Simulation summary

free-standing (100) slab of polar orthorhombic (Pca21) Hf$_{0.5}$Zr$_{0.5}$O$_{2}$ with 6 cation layers, polar axis c, Hf and Zr in alternate planes, 1×2 cell, bare, doped with 1 Y for Hf and 1 interstitial H per 51 Å² cell, dopants in the outermost cation layer at the face with the lower vacuum level before doping / PBEsol on r²SCAN+rVV10 geometries (remark: not checked against measurements; the doped film is only metastable) / dissolution energy of bixbyite Y$_{2}$O$_{3}$ and H$_{2}$O in the host, releasing monoclinic HfO$_{2}$: -1.332 eV per Y / change with doping in E$_{vac}$(high) − E$_{vac}$(low), with high and low denoting the faces as ranked before doping: 1.21 eV